Calculated properties

- Mn3(P2O7)2 (P1): r2SCAN+U bulk over shear modulus 1.54, longitudinal sound speed 5.04 km/s, transverse sound speed 2.97 km/s, mean sound speed 3.29 km/s, Debye temperature 407 K, minimum lattice thermal conductivity 1.1 W/(m K)
- Sc6ZnP2S3 (C2/m): DFT (r2SCAN) (remark: metallic, and in good metals electrons carry most of the heat) bulk over shear modulus 1.78, longitudinal sound speed 6.70 km/s, transverse sound speed 3.79 km/s, mean sound speed 4.22 km/s, Debye temperature 475 K, minimum lattice thermal conductivity 1.1 W/(m K)
- BaMgCr2O8 (P-3m1): DFT (r2SCAN) bulk over shear modulus 2.26, longitudinal sound speed 5.40 km/s, transverse sound speed 2.85 km/s, mean sound speed 3.18 km/s, Debye temperature 381 K, minimum lattice thermal conductivity 1.0 W/(m K)
- AuHfN (Pmmn): DFT (r2SCAN) (remark: metallic, and in good metals electrons carry most of the heat) bulk over shear modulus 3.11, longitudinal sound speed 3.88 km/s, transverse sound speed 1.84 km/s, mean sound speed 2.07 km/s, Debye temperature 245 K, minimum lattice thermal conductivity 0.66 W/(m K)